| formula | symmetry | functional | result |
|---|---|---|---|
| Mg2Sn3PbAs4 | Pm | MACE-MPA-0 (machine-learned potential) | isotropic shear modulus μ (Hill approximation) 18.07 GPa; VRH-averaged elastic modulus E 46.86 GPa; max. Γ phonon freq. (computed cell) 179.3 cm⁻¹; energy of mixing ΔE_mix (reference states: MgSn2As2 and MgPb2As2, both in space group R-3m) 3.333 meV per atom; polycrystalline Poisson's ratio ν (Hill average) 0.297; longitudinal acoustic velocity (polycrystalline average) 3.232 km s⁻¹ |
| Zr3Pd4BiAs3 | I222 | PET-OMAD-S (machine-learned potential) | isotropic shear modulus μ (Hill approximation) 34.50 GPa; VRH-averaged elastic modulus E 93.45 GPa; max. Γ phonon freq. (computed cell) 241.5 cm⁻¹; energy of mixing ΔE_mix (reference states: Zr3Pd4As4 and Zr3Pd4Bi4, both in space group I-42m) 21.74 meV per atom; polycrystalline Poisson's ratio ν (Hill average) 0.354; longitudinal acoustic velocity (polycrystalline average) 4.326 km s⁻¹ |